formula & space group & case & functional & remark & result \\
\hline
Ta$_7$Co & Pm$\bar{3}$ & -0.75% biaxial strain in the (001) plane & PET-OMAD-S (machine-learned potential) & - & strain-induced change in total energy 2.279 meV per atom; average of the two in-plane principal stresses (tension taken as positive) -2.927 GPa \\
CaFeIrGe$_2$ & I$\bar{4}$m2 & +0.75% biaxial strain in the (100) plane & MACE-MPA-0 (machine-learned potential) & - & strain-induced change in total energy 1.071 meV per atom; average of the two in-plane principal stresses (tension taken as positive) 1.290 GPa \\
MnPd$_5$Si & P4/mmm & +3.6% biaxial strain in the (001) plane, other dimensions held & DFT (PBEsol) & - & strain-induced change in total energy 41.93 meV per atom; average of the two in-plane principal stresses (tension taken as positive) 11.62 GPa \\
LaLuV$_2$O$_8$ & I$\bar{4}$m2 & -2.4% biaxial strain in the (100) plane & r2SCAN meta-GGA & - & strain-induced change in total energy 18.16 meV per atom; average of the two in-plane principal stresses (tension taken as positive) -8.597 GPa \\
OsTlBr$_6$ & R$\bar{3}$m & -0.75% uniaxial strain along [11-20] & SevenNet-0 (machine-learned potential) & - & strain-induced change in total energy 0.023 meV per atom; axial stress under uniaxial loading (tensile positive) -0.025 GPa \\
RbZnAuTe$_2$ & Cmme & -1.2% biaxial strain in the (010) plane & DFT (PBEsol) & - & strain-induced change in total energy 0.980 meV per atom; average of the two in-plane principal stresses (tension taken as positive) -0.385 GPa \\
LaAuO2 & Pnnm & +0.5% biaxial strain in the (010) plane & DFT (PBEsol) & - & strain-induced change in total energy 0.395 meV per atom; average of the two in-plane principal stresses (tension taken as positive) 0.814 GPa \\
Nb$_5$Ir$_4$Pd & P4/mmm & +2% uniaxial strain along [001], other dimensions held & MACE-MPA-0 (machine-learned potential) & - & strain-induced change in total energy 7.801 meV per atom; axial stress under uniaxial loading (tensile positive) 7.511 GPa \\
Mo4CrMn3 & P4/mmm & +1% biaxial strain in the (001) plane & MACE-MPA-0 (machine-learned potential) & - & strain-induced change in total energy 2.739 meV per atom; average of the two in-plane principal stresses (tension taken as positive) 3.237 GPa \\
Cs$_2$AuBi & Cmcm & -1.5% biaxial strain in the (001) plane & DFT (PBEsol) & - & strain-induced change in total energy 1.668 meV per atom; average of the two in-plane principal stresses (tension taken as positive) -0.424 GPa \\
RuNiCu & Imm2 & +0.8% uniaxial strain along [010] & PET-OMAD-S (machine-learned potential) & - & strain-induced change in total energy 0.311 meV per atom; axial stress under uniaxial loading (tensile positive) 1.046 GPa \\
ordered Pd$_4$Se$_{0.5}$S$_{0.5}$ & P$\bar{4}$ & -0.8% uniaxial strain along [100] & SevenNet-l3i5 (machine-learned potential) & - & strain-induced change in total energy 0.323 meV per atom; axial stress under uniaxial loading (tensile positive) -0.820 GPa \\
Pr$_2$O$_3$ & P$\bar{3}$m1 & -1.2% biaxial strain in the (11-20) plane & MACE-MPA-0 (machine-learned potential) & - & strain-induced change in total energy 2.277 meV per atom; average of the two in-plane principal stresses (tension taken as positive) -1.912 GPa \\
CrMn2Co & Fm-3m & +2.4% biaxial strain in the (110) plane & MEAM (force field) & - & strain-induced change in total energy 10.98 meV per atom; average of the two in-plane principal stresses (tension taken as positive) 5.889 GPa \\
VWZn & P3m1 & -1% biaxial strain in the (11-20) plane & SevenNet-0 (machine-learned potential) & - & strain-induced change in total energy 2.918 meV per atom; average of the two in-plane principal stresses (tension taken as positive) -3.337 GPa \\
NiWSe$_4$ & P2/c & -0.75% uniaxial strain along [100] & SevenNet-l3i5 (machine-learned potential) & - & strain-induced change in total energy 0.197 meV per atom; axial stress under uniaxial loading (tensile positive) -0.426 GPa \\
RbIBr$_2$ & R$\bar{3}$m & +2.4% uniaxial strain along [0001], other dimensions held & MS1 & - & strain-induced change in total energy 1.333 meV per atom; axial stress under uniaxial loading (tensile positive) 0.353 GPa \\
Mg$_2$Cd$_5$Te$_7$ & R3m & +2.25% biaxial strain in the (0001) plane & PET-MAD-S 1.6 (machine-learned potential) & - & strain-induced change in total energy 6.608 meV per atom; average of the two in-plane principal stresses (tension taken as positive) 1.387 GPa \\
Ba$_2$CdSe$_2$F$_2$ & P$\bar{4}$m2 & +3.6% shear strain between [100] and [001] & PET-MAD-S 1.6 (machine-learned potential) & - & strain-induced change in total energy 3.208 meV per atom; σ$_{shear}$ 1.128 GPa \\
Ba2TlSbO6 & Fm-3m & -4.5% biaxial strain in the (001) plane & PET-MAD-S 1.6 (machine-learned potential) & - & strain-induced change in total energy 56.12 meV per atom; average of the two in-plane principal stresses (tension taken as positive) -14.92 GPa \\
Cd$_3$Hg$_2$ZnTe$_6$ & P3m1 & +2.4% biaxial strain in the (0001) plane & Stillinger-Weber (force field) & - & strain-induced change in total energy 9.258 meV per atom; average of the two in-plane principal stresses (tension taken as positive) 1.842 GPa \\
Fe$_7$Ni & Cmmm & +3.6% biaxial strain in the (001) plane & EAM (force field) & - & strain-induced change in total energy 31.52 meV per atom; average of the two in-plane principal stresses (tension taken as positive) 11.15 GPa \\
TiNi$_2$Pt & P4/mmm & +1.5% biaxial strain in the (001) plane & EAM (force field) & doubtful: it relaxed to a cell whose proportions differ from the given one's by over 8% & strain-induced change in total energy 1.504 meV per atom; average of the two in-plane principal stresses (tension taken as positive) 1.154 GPa \\
WRh$_2$Al & P4/mmm & -1% biaxial strain in the (100) plane & PET-OMat-S (machine-learned potential) & - & strain-induced change in total energy 4.299 meV per atom; average of the two in-plane principal stresses (tension taken as positive) -4.968 GPa \\
InGaBi2 & C2/m & +1.6% biaxial strain in the (001) plane & PET-MAD-S 1.6 (machine-learned potential) & - & strain-induced change in total energy 2.276 meV per atom; average of the two in-plane principal stresses (tension taken as positive) 0.762 GPa \\
MgCoIrSn & F$\bar{4}$3m & -3% biaxial strain in the (110) plane & MACE-MPA-0 (machine-learned potential) & - & strain-induced change in total energy 25.85 meV per atom; average of the two in-plane principal stresses (tension taken as positive) -9.739 GPa \\
ordered Zr$_{0.75}$Ti$_{0.25}$O$_2$ & P$\bar{4}$3m & +1.2% biaxial strain in the (001) plane & rigid-ion Morse (force field) & - & strain-induced change in total energy 5.503 meV per atom; average of the two in-plane principal stresses (tension taken as positive) 6.469 GPa \\
SnGe$_5$Se$_{12}$ & C2 & +2% uniaxial strain along [100] & DFT (PBEsol) & - & strain-induced change in total energy 0.850 meV per atom; axial stress under uniaxial loading (tensile positive) 0.532 GPa \\
Pb$_3$Sn$_2$Se$_5$ & I4/mmm & +1% biaxial strain in the (001) plane, other dimensions held & DFT (PBEsol) & - & strain-induced change in total energy 2.413 meV per atom; average of the two in-plane principal stresses (tension taken as positive) 1.405 GPa \\
In$_7$P$_5$As$_2$ & I$\bar{4}$m2 & +3% biaxial strain in the (100) plane & GFN1-xTB (tight binding) & - & strain-induced change in total energy 15.14 meV per atom; average of the two in-plane principal stresses (tension taken as positive) 2.998 GPa \\
TiRh$_7$ & Fm$\bar{3}$m & +1% biaxial strain in the (110) plane & GFN1-xTB (tight binding) & - & strain-induced change in total energy 3.604 meV per atom; average of the two in-plane principal stresses (tension taken as positive) 3.551 GPa \\
TaCoNi$_2$ & Amm2 & +3% biaxial strain in the (001) plane & EAM (force field) & - & strain-induced change in total energy 21.11 meV per atom; average of the two in-plane principal stresses (tension taken as positive) 8.945 GPa \\